| Formula | Symmetry | Functional | Bulk modulus [GPa] |
|---|---|---|---|
| trigonal Hg2MgTe3 | P3m1 | GAM | 27 |